DFT results

Calculations on NaO₂Sc (R-3m) (at the lattice parameters of NaLuO₂) with PBE yield a mean distance to the nearest neighbour of 2.304 Å and a mean distance from the Sc site to its 6 nearest neighbours of 2.212 Å.